Calculated properties

| Crystal | System | Theory | Remark | 0 K thermochemical threshold energy [eV] |
|---|---|---|---|---|
| gas-phase dissociative electron attachment e⁻ + CuCl(PMe3) → CuCl⁻ + PMe3 | - | CCSD(T)//ωB97X-D3(BJ) | not checked against measurements | 1.13 |
| gas-phase ion-pair formation e⁻ + RhCp(PH3) → Rh(PH3)⁺ + Cp⁻ + e⁻ | - | CCSD(T)//ωB97X-D3(BJ) | not checked against measurements; a ground state's spin is unsure | 8.23 |
| gas-phase dissociative electron attachment e⁻ + TeCl(NEt2) → Te(NEt2)⁻ + Cl | - | r²SCAN-D4//ωB97X-D3(BJ) | not checked against measurements | 1.16 |
| gas-phase dissociative ionization e⁻ + CoFCl(tmeda) → CoFCl⁺ + tmeda + 2 e⁻ | tmeda: tetramethylethylenediamine | r²SCAN-D4//ωB97X-D3(BJ) | not checked against measurements | 12.41 |
| gas-phase ion-pair formation e⁻ + TeCl(NMe2) → TeCl⁻ + NMe2⁺ (rearranged) + e⁻ | - | CCSD(T)//ωB97X-D3(BJ) | not checked against measurements | 5.44 |
| gas-phase dissociative electron attachment e⁻ + Sc(NH2)(NEtMe)2 → Sc(NH2)(NEtMe) + NEtMe⁻ | - | B2GP-PLYP-D3(BJ)//ωB97X-D3(BJ) | not checked against measurements | 3.22 |
| gas-phase dissociative electron attachment e⁻ + Ge(iPr)Cl3 → Ge(iPr)Cl2⁻ + Cl | - | CCSD(T)//ωB97X-D3(BJ) | not checked against measurements | 1.17 |
| gas-phase dissociative ionization e⁻ + BMe2(NiPr2) → BMe2⁺ + NiPr2 + 2 e⁻ | - | ωB97M-V//ωB97X-D3(BJ) | not checked against measurements | 11.03 |